Computed values

When Ge–Si bond cleavage in Ge(GeH3)2(OH)-SiH3 (a cluster model of SiGe) by HF2⁻ in aqueous solution (3 additional explicit water molecules, 1 M etchant, direct pathway without adduct formation) is calculated with ωB97M-V/SMD//B3LYP-D4 (remark: this method missed its lab check; ωB97M-V's barriers for Ge and SiGe are far above those from measured etch rates), the gas-phase electronic energy component of the Gibbs free energy of activation at 25 °C is -7.8 kJ/mol, the continuum solvation correction ΔΔG_solv to the free-energy barrier at 25 °C is 88.3 kJ/mol, the ZPE part of the Gibbs barrier (25 °C) is 6.7 kJ/mol, the thermal enthalpy component of the free energy barrier at 25 °C is -1.6 kJ/mol and the −TΔ‡S (25 °C) is 59.7 kJ/mol.
When oxygen vacancy (V_O) in low-density amorphous InGaZnO4 (ρ = 5.24 g/cm³) (N = 168 atoms, sample 7) is calculated with HISS (remark: a learned potential made the glass; not checked against measurements; corrected for the glass's own relaxation; a lower path may be missing), the long-range migration barrier from the lowest-energy site, charge state +2 is 1.53 eV.
When gaseous PH2(OtBu) (name: (tert-butoxy)phosphine) is calculated with binary-encounter-Bethe (BEB) theory on Hartree-Fock orbitals with an ωB97M-V threshold (remark: not checked against measurements), the peak value of the total electron ionisation cross-section Q_ion is 15.5 Å² and the electron impact energy at maximum σ_ion is 76 eV.
When Au single atom on a free-standing 1H-WS2 monolayer with a single O-for-S substitution in the top S layer (landing site when arriving from above) is calculated with r2SCAN+rVV10 (remark: this method missed its lab check), the out-of-plane position relative to the sheet centre plane is 3.43 angstrom.